Task: estimate the PBEsol+SOC result for rhombohedral HfSiGe2 [R3m] (remark: doubtful: it includes the strain energy of another functional's geometry).
Answer: heat of formation 0.34 eV per atom

Task: estimate the PBEsol result for tetragonal In2PAs [P-4m2] (under 0.5 GPa) (remark: without LO-TO splitting).
Answer: top zone-centre optical mode 302 cm-1

Task: estimate the r2SCAN result for TiMoN2 [P63/mmc] (remark: doubtful: it includes the strain energy of another functional's geometry).
Answer: heat of formation -1.09 eV per atom

Task: estimate the PBEsol result for tetragonal Pb2SSe [P4/mmm] (uniaxial strain ∥ [001]: +3%, transverse dimensions constant).
Answer: avg. NN distance r_NN 3.003 Å, minimum first-shell coordination distance d_min of S 3.003 Å and maximum first-shell bond length around sulfur 3.091 Å

Task: estimate the PBE+D3 result for trigonal In2NP [P3m1] (uniaxial strain ∥ [1-100]: +1.6%, transverse dimensions constant).
Answer: theoretical band-gap energy 0.00 eV

Q: What does PBE+D3 give for rhombohedral ZnCdLi2P2 [R3m]?
A: The theoretical band-gap energy is 0.84 eV.

Task: estimate the PBEsol result for a sheet of TiSnS2Se2 (on the lattice of HfSnS2Se2).
Answer: DOS near E_F (about ±0.2 eV) 0.196 states/eV per atom

Task: estimate the SevenNet-l3i5 (machine-learned potential) result for tetragonal AlPtCoTi [P4mm].
Answer: heat of formation -0.78 eV per atom

Task: estimate the PBEsol result for rhombohedral CrCdTe2 [R3m].
Answer: heat of formation 0.00 eV per atom

Q: What does PBE give for monoclinic TiZrHf2O8 [Cm] ((010) biaxial strain, ε = -3%)?
A: The electron effective mass m* is 0.90 m₀.

Task: estimate the RPBE result for a sheet of tin monosulfide (SnS).
Answer: theoretical direct band gap 1.414 eV

Task: estimate the PBE+U result for orthorhombic InNiKF6 [Imma].
Answer: largest local spin magnetic moment μ_spin 1.840 μ_B